First-principles data

otherwise bare GaN(10-10), reaction N2H4(g) + H* → N2H3* + H2(g) (exchange with a surface group; the molecule's H atom bonds to the surface group's H atom, and the rest of the molecule stays on the surface) at a surface Ga atom, cell cross-section 1.32 nm² parallel to the surface by HSE06-D3(BJ)//r2SCAN+rVV10 (remark: not checked against measurements; the barrier may be largely the molecule's release from another site) → activation barrier relative to the adsorbed state 2.17 eV, ΔE‡ measured from the infinitely separated reactants 0.05 eV, reverse barrier from the adsorbed products 1.33 eV
amorphous SiO2 with 2.1 OSiMe3 and 2.1 OH per nm², surface C atom (bonded to 3 H, and to C of the adsorbate; 0.4 Å above the adsorbate-free surface's top heavy atom) beside reacted HCOOH (turned into C2H5O2 (with CH3 from the slab, on Si)), surface coverage 0.69 nm⁻² by HSE06 ΔSCF on r2SCAN+rVV10 geometries (remark: its lab check passed, but had no case like this; one small patch, and a learned potential made the glass; the surface is metastable, as it has a lower form; other products may be lower) → C 1s BE (vs. E_vac of the adsorbate-free surface, one-point calibration to experiment) 289.69 eV
amorphous In2O3, O atom (neighbours In at 2.08 Å (which has 5 O), In at 2.13 Å (5 O), In at 2.38 Å (6 O), In at 2.64 Å (6 O); 3.89 Å from the defect) at an O vacancy (charge 0; the missing O was bonded to 4 In; nearest metals In at 1.8 Å, In at 2.2 Å, In at 2.9 Å, In at 3.0 Å and In at 3.1 Å) by r2SCAN meta-GGA (remark: not checked against measurements; a learned potential made the glass; it may ionize in a larger cell; includes a lasting rearrangement of the glass; with the core hole its sign may differ) → initial-state O 1s core-level shift (CLS) from the mean O binding energy in the defect-free film -0.03 eV, defect-induced initial-state shift in the O 1s binding energy of the same atom 0.64 eV
a-GaZnO (Ga:Zn = 5:1), O atom (bonded to 3 Ga; 3.75 Å from the defect) at interstitial H (charge -1; as a hydroxyl; nearest metals Ga at 2.3 Å, Zn at 2.4 Å, Ga at 2.5 Å, Ga at 2.6 Å and Ga at 2.7 Å) by r2SCAN meta-GGA (remark: not checked against measurements; a learned potential made the glass; metals trap two of the electrons, and in HSE06 such forms are almost never as stable as charge +1; includes a lasting rearrangement of the glass; without the cell's charged background, about 0.2 eV higher per unit of positive charge; with the core hole its sign may differ) → initial-state O 1s core-level shift (CLS) from the mean O binding energy in the defect-free film 1.16 eV, defect-induced initial-state shift in the O 1s binding energy of the same atom 0.28 eV
bare W(110) versus amorphous Si3N4 with 4.3 NH2 and 4.3 NH per nm², initial uptake of MoCl5 after the inhibitor diethyl disulfide (100 Pa; a full layer wherever it stays), precursor at 10 Pa by transition-state theory on rev-vdW-DF2//r2SCAN+rVV10 (no better than guessing on published processes) (remark: this method missed its lab check on sticking probabilities; first steps on ideal surfaces, not a film's selectivity; one patch of a glass that a learned potential made; the limits are for a further step that takes 1 s or no time; the slab has a lower form; this approach missed its lab check on selectivity; uptake on Si3N4 may be too high; uptake on W(110) is rough) → lower limit of log10 of the uptake-rate ratio W(110)/Si3N4 at 550 °C 0.4, upper limit of log10 of the uptake rate on W(110) over that on Si3N4 at 550 °C 1.4
a free-standing (001) film of 8 cation layers cut from monoclinic (P21/c) ZrO2, bare by r2SCAN+rVV10 (remark: not checked against measurements; the k-mesh can miss a band edge) → χ (bulk CBM, two-surface average) 3.46 eV
alpha-alumina [R-3c, rhombohedral], P substituting for O (P_O), q = +5, P displaced from the lattice site on relaxation, similar to a vacancy–interstitial complex by r2SCAN meta-GGA → on-site IFC of P (softest axis) 6.6 eV/Å², intermediate principal value of the onsite force-constant tensor Φ_ii of the phosphorus atom 38.7 eV/Å², P self-force constant along the stiffest principal axis 51.7 eV/Å²
a-InGaZnO (In:Ga:Zn = 4:2:3), O atom (bonded to 1 In, 1 Ga and 1 Zn; to 1 In, 2 Ga and 1 Zn without the defect; 2.93 Å from the defect) at an O vacancy (charge +2; the missing O was bonded to 3 In and 1 Ga; nearest metals In at 2.0 Å, In at 2.4 Å, In at 2.7 Å, Ga at 2.9 Å and In at 3.2 Å) by HSE06 on r2SCAN geometries (remark: such values missed their lab check; a learned potential made the glass) → C_Q(¹⁷O) 6.87 MHz